Computed values

Crystal & System & Method & Remark & Result \\
\hline
Ir(211) with adsorbed IrO$_2$ & - & detailed balance with unit sticking on RPBE//rev-vdW-DF2 & the same calculation in rev-vdW-DF2 missed its lab check on binding energies & log10 of the desorption rate constant in s⁻¹ at 200 °C -23.3; log10 of the desorption rate constant in s⁻¹ at 300 °C -16.0; log10 of the desorption rate constant in s⁻¹ at 400 °C -11.0 \\
F-adsorbed diamond(100) (θ = 19.8 F/nm², clean starting surface: 2×1, symmetric dimers) & removal of one surface atom as CF3(g), 1.01 nm^2 surface supercell & HSE06//r2SCAN+rVV10 & not checked against measurements; a rebuilt layer, which a real surface needn't reach; an upper bound; r2SCAN+rVV10's magnetism here may be an artefact; this coverage is unstable against its neighbours, or a lower structure was missed & E$_{removal}$ (easiest site found, any ligands from the surface) 0.45 eV \\
Ca-Zr co-doped wurtzite GaN with 8.33% Ca and 8.33% Zr on the cation sites & (0001) thin film under 0% biaxial strain, one quasirandom Ga$_{40}$Ca$_4$Zr$_4$N$_{48}$ supercell & LDA & not checked against measurements & c-axis longitudinal speed of sound under open-circuit conditions 7.28 km/s \\
splitting of CH$_2$CHCH* into C$_2$H$_2$* and CH$_2$* on the CoSi$_2$(111) surface with silicon as the outermost layer & - & r2SCAN+rVV10//rev-vdW-DF2 & not checked against measurements & reaction energy relative to isolated adsorbed species, without coadsorbate interactions -0.03 eV \\